| formula | symmetry | case | theory | result |
|---|---|---|---|---|
| Zr3RhCu2Al3 | P31m, no. 157 | neutral B in an interstitial position, 27-atom cell | AM05 | density of states within about 0.4 eV of the Fermi level 0.664 states/eV per atom |
| LaFe2Si(11-20) slab | R3m, no. 160 | 5.9 Å film | r²SCAN+SOC | net magnetic moment 1.05 μB/atom |
| Cd5HgS3Se3 | P3m1, no. 156 | neutral Se monovacancy (next to 3 Cd and 1 Hg), 48-atom cell | HISS+SOC | calculated widest gap near the Fermi level 1.421 eV; calculated gap between filled and empty levels 1.421 eV |
| VNiP | P-62m, no. 189 | - | r2SCAN | lattice constant a 5.798 Å; lattice constant c 3.542 Å |
| InBi (indium bismuthide) | P4/nmm, no. 129 | - | LDA | density of states within about 0.4 eV of the Fermi level 0.316 states/eV per atom |
| Hf10Ga6C | P-31m, no. 162 | - | PET-OMat-S (machine-learned potential) | formation energy -0.54 eV/atom |
| Ta4Nb4Mo | - | film, in (110) orientation,, about 14 Å thick (on the ordered crystal's own axes) | r2SCAN | density of states within about 0.2 eV of the Fermi level 1.180 states/eV per atom |
| ZrMoSi(001) slab | Pnma, no. 62 | 16.3 Å film | MS-B86bl | density of states within about 0.2 eV of the Fermi level 0.545 states/eV per atom |
| Pd3Ge | Pnma, no. 62 | - | HISS | density of states within about 0.4 eV of the Fermi level 0.201 states/eV per atom |
| RbCaCl3 | P4/mbm | (100) surface, 11.1 Å film | WC | surface energy 0.31 J/m2 |
| laitakarite (Bi4Se3) | R-3m, no. 166 | W atom occupying a Bi lattice site (3-fold site), 1 in 16 | Hartree-Fock | net spin moment of the cell 3 μB; largest spin moment on one atom 2.815 μB |
| InGa2P2Sb(100) slab | Imm2, no. 44 | 8.1 Å film | HSEsol | calculated band gap 1.35 eV |
| LaAg2Zn(11-20) slab | R-3m, no. 166 | 11.4 Å film | PBEsol | density of states within about 0.2 eV of the Fermi level 0.801 states/eV per atom |
| Fr2BiF6(10-10) slab | P-3m1, no. 164 | 11.4 Å film | PBEsol | surface energy 0.13 J/m2 |
| In2Al3P2As3(100) slab | Imm2, no. 44 | 8.1 Å film | HSE06 | calculated band gap 1.72 eV |
| MgZr2N3(001) slab | Pnma, no. 62 | 9.5 Å film | HSEsol | calculated band gap 0.00 eV |